| crystal | case | theory | remark | result |
|---|---|---|---|---|
| Mg at the Σ11 (332)[1-10] symmetric tilt grain boundary in fcc Al | substituting for Al, 0.89 solute atoms per nm² | PBEsol + Landauer transport | the same calculation in r2SCAN missed its lab check on pure metals' clean boundaries; may not be converged | solute-induced increase in specific grain boundary resistance 0.002 fΩ m²; resistance–area product (RA) 0.313 fΩ m²; mean electron reflection probability 31.4 %; Landauer–Büttiker conductance per unit area 1.004 ×10¹⁵ S/m² |
| polar orthorhombic (Pca21) Hf0.5Zr0.5O2 with Mg on 6.25% of the cation sites and Ta on 12.5% of the cation sites | stress-free, one quasi-random Hf13Zr13Ta4Mg2O64 cell, lowest unconstrained path found for polarization reversal in 32 formula units | HSE06 on r2SCAN+rVV10 geometries | - | calculated band gap (at the transition state) 5.25 eV |